Simulation summary

[rev-vdW-DF2] the reaction CNH2* → NH2* + C* on Mo(321) (remark: this method missed its lab check): activation barrier from the adsorbed reactant = 0.86 eV
[optB88-vdW//rev-vdW-DF2] reaction Ru(EtCp)2* → Ru(EtCp)* + (EtCp)* on Ru(10-15) precovered with 1.2 (EtCp) per nm², 1.69 nm² cell (remark: the same calculation in rev-vdW-DF2 missed its lab check on clean surfaces' barriers; an adsorbed state may be short-lived): activation barrier from the adsorbed reactant = 0.05 eV
[RPBE//rev-vdW-DF2] reaction Rh(acac)(cod)* → Rh(CH3C(O)CHC(CH2)O)(cod)* + H* on Rh(111) precovered with 1.3 acac per nm², 1.57 nm² cell, acac: acetylacetonate, cod: 1,5-cyclooctadiene (remark: the reactant is unbound in this method, so this means little): activation barrier from the adsorbed reactant = 0.65 eV
[rev-vdW-DF2] the reaction H2* → 2 H* on Ir(111) precovered with 2.5 (MeCp) per nm², 1.61 nm² cell (remark: this method missed its lab check on clean surfaces' barriers; the saddle is mainly another motion than the bond's breaking): activation barrier from the adsorbed reactant = 0.35 eV, reverse activation barrier from the separately adsorbed products = 1.15 eV, energy of the transition state relative to the gas-phase reactant = 0.28 eV